compound & space group & case & theory & remark & result \\
\hline
tetragonal potassium pentafluoromanganate(III) (K$_{2}$MnF$_{5}$) & P4/mmm & - & DFT (PBEsol) & not the ground state; doubtful: two programs disagree under PBEsol & c$_{33}$ 86.70 GPa; Poisson's ratio (Hill) 0.330 \\
orthorhombic As2 In8 P5 Sb1 & Amm2 & neutral phosphorus vacancy defect (site 1 of 2), 32-atom cell, from the pure elements & DFT (r2SCAN) & doubtful & defect formation enthalpy ΔH$_{f}$ 2.8 eV \\